First-principles data

PBE run on Ge3N4 (I-43d) (remark: doubtful: it includes the strain energy of another functional's geometry) finished: energy relative to the P63/m phase = 62.56 meV atom⁻¹
PET-OMat-S (machine-learned potential) run on GaBP2 (P3m1) finished: lowest q = 0 optical phonon frequency ν_opt (minus sign if imaginary) = 124.8 cm-1
PBE run on NbO2 (Pbca), +1% (001) biaxial strain finished: first-shell O bond distance (max.) = 2.221 Å, relative change in the (001) interplanar spacing = -0.739 %
PBE+D3(BJ) run on TlAlPAs (R3m), at the lattice parameters of InAlPAs (remark: doubtful: the gap is so narrow that the bands may be crossed or inverted) finished: theoretical band-gap energy = 0.12 eV
PBE run on ScNb2VB4 (P1), P1 ordering, 50% unlike pairs finished: calculated density = 6.008 g/cc, mean nearest-neighbour (NN) spacing = 2.091 Å, unit cell dimension a = 4.652 Å, b-axis length = 6.227 Å, lattice constant c = 6.618 Å
PBE+D3(BJ) run on SbTaAs2Cl2 (P3m1), at 8 GPa finished: (V − V0)/V0 = -17.34 %
SevenNet-0 (machine-learned potential) run on GeZnSn2O6 (R3) (remark: doubtful: it relaxed to a cell whose proportions differ from the given one's by over 8%) finished: formation energy per atom = -1.46 eV/atom
SevenNet-l3i5 (machine-learned potential) run on Sc4InN5 (C2/m) (remark: without LO-TO splitting) finished: highest-frequency Γ mode without LO–TO splitting = 607 cm-1
PBEsol run on PdCd2 (I4/mcm) finished: formation energy per atom = -0.25 eV/atom
PET-MAD-S 1.6 (machine-learned potential) run on Y2PCl3 (P4/mmm), uniaxial strain ∥ [110]: +3% finished: V/N = 27.6 Å³/atom
vdW-DF-cx run on Zn4SnGeSi2N8 (P1) finished: theoretical direct gap Eg,dir = 1.944 eV
SevenNet-l3i5 (machine-learned potential) run on MnFe2Pd4Pt5 (Pmm2) finished: formation energy per atom = -0.18 eV/atom
HSE06 run on GeSc2Se2Te2 (C2) finished: theoretical band-gap energy = 0.80 eV
r2SCAN run on TiV3O6 (R3), (0001) biaxial strain, ε∥ = +1%, ε⊥ = 0 (remark: doubtful: it includes the strain energy of another functional's geometry) finished: strain energy Es = -9.116 meV atom⁻¹
r2SCAN+rVV10 run on TaZrTe4 (P2/m), on the lattice of TaPtTe4 finished: mean density of states in a window of roughly ±0.2 eV centred on EF = 0.541 states/eV per atom
PET-OMat-S (machine-learned potential) run on PbZnSSe (Pmm2) finished: lowest q = 0 optical phonon frequency ν_opt (minus sign if imaginary) = -99.33 cm-1
GFN1-xTB (tight binding) run on ZnCdGa4O8 (F-43m), -1.5% (001) biaxial strain finished: V/N = 11.8 Å³/atom
MACE-MPA-0 (machine-learned potential) run on ScGaO3 (Cm) finished: formation energy per atom = -2.77 eV/atom
PBEsol run on Sr2PtSeO6 (I4/m) (remark: doubtful: it includes the strain energy of another functional's geometry) finished: formation energy per atom = -1.57 eV/atom
PBEsol run on Co3Zn2 (R-3m), spins alternating (11-20) planes finished: total magnetic moment per atom = 0.00 Bohr magnetons per atom
LDA run on IrNiSi2 (Pmn21) finished: formation energy per atom = -0.69 eV/atom
PBEsol run on LiInHf2O6 (R3), uniaxial strain ∥ [0001]: -1% finished: theoretical direct gap Eg,dir = 4.152 eV
r2SCAN run on LaYIn2O6 (P3m1), at 9 GPa finished: unit cell dimension a = 3.616 Å, lattice constant c = 11.34 Å, calculated density = 7.157 g/cc, mean nearest-neighbour (NN) spacing = 2.236 Å
B3PW91 run on ZB InAs, (111) biaxial strain, ε∥ = +2.4%, ε⊥ = 0 (remark: doubtful: the step to a band edge, which was taken from another method's bands, may not hold here) finished: theoretical band-gap energy = 0.45 eV [lab value: unstrained InAs (zinc blende, F-43m): band gap = 0.36 eV]